Calculated properties

Calculations on the reaction O-H* + MoCp2H2 → O-MoH(C5H5)2* + H2 (MoCp2H2 = bis(cyclopentadienyl)dihydridomolybdenum) on methylated amorphous SiO2 (a model of SiOCH), with 2.8 Si-CH3 and 1.4 OH per nm² (1.45 nm² cell) with r2SCAN+rVV10 (remark: one patch of a glass that a learned potential made; the slab may have a lower form) yield a Bader partial charge on the reacting O atom in the transition-state structure of -1.56 e and a Bader partial charge on the reacting Mo atom in the transition-state structure of 1.47 e. Calculations on the reaction O-H* + Hf(NMe2)4 → O-Hf(NMe2)3* + HNMe2 (Hf(NMe2)4 = tetrakis(dimethylamido)hafnium) at a full inhibitor layer of acetic acid (bound by AcOH + OH* → C2H3O2* + H2O; 5.4 per nm²) on amorphous Al2O3 film surface with an areal OH density of 7.2/nm² (simulation cell cross-section 1.11 nm²) with r2SCAN+rVV10 (remark: one patch of a glass that a learned potential made; the reference layer relaxed to a lower form; the slab has a lower form) yield a Bader partial charge on the reacting O atom in the transition-state structure of -1.54 e, a Bader partial charge on the reacting H atom in the transition-state structure of 0.55 e, a Bader partial charge on the reacting Hf atom in the transition-state structure of 2.49 e and a Bader partial charge on the reacting N atom in the transition-state structure of -1.21 e.